## RuRhCaO6 in P-31c
DFT-r2SCAN results
energy above the hull (EAH): 55 meV atom⁻¹
crystal binding energy relative to isolated atoms: 4.91 eV atom⁻¹
density: 4.98 g/cm3

## SnAl2Sc in I4/mmm, Mössbauer signal from 119Sn nuclei
DFT-r2SCAN results
isomeric shift of Sn referred to CaSnO3 or SnO2: 2.16 mm/s
tin quadrupole splitting Δ: -1.96 mm/s
V_zz(Sn): 23.7 ×10²¹ V/m²
EFG asymmetry parameter η at the Sn site: 0.00

## GaMgBaGe2 in I-4m2
DFT-r2SCAN results
per-atom electron population of the occupied Ba(5p) states: 6.0
occupied Ba 5p band center relative to the Fermi level: -13.70 eV
per-atom electron population of the occupied Ga(4s) states: 1.2
occupied Ga 4s band center relative to the Fermi level: -6.59 eV
per-atom electron population of the occupied Ga(4p) states: 2.3
occupied Ga 4p band center relative to the Fermi level: -3.70 eV

## ScYSb2 in P4/mmm
r2SCAN+rVV10 results
ρλ figure of merit along the worst transport axis: 73.9 ×10⁻¹⁶ Ω m²

## C16H4N4Cl4 in P-1
r2SCAN+rVV10 results
heat of formation: 0.12 eV atom⁻¹

## Bi2Ge3S6 in R3m
r2SCAN+rVV10 results
ratio of absorption cross-section to particle volume for a small sphere suspended in water at wavelengths of 400 to 700 nm: 8.0 μm²/μm³
ratio of absorption cross-section to particle volume for a small sphere suspended in water at wavelengths of 700 to 1350 nm: 2.6 μm²/μm³

## PdCrTi2 in P4/mmm
DFT-r2SCAN results
saturation magnetic polarisation J_s: 0.063 T
spin polarization at the Fermi level: -46 %

## Ga2Zn6La in P4/mmm
DFT-r2SCAN results
bare Drude plasma energy: 5.62 eV
lowest bare plasma energy over all polarisations: 5.49 eV
energy of the lowest-lying plasmon: 13.08 eV
plasmonic quality factor −ε_1/ε_2 at 633 nm: 0.23
opaque-surface solar absorptance α_sol: 32 %
VLT (10 nm film): 14 %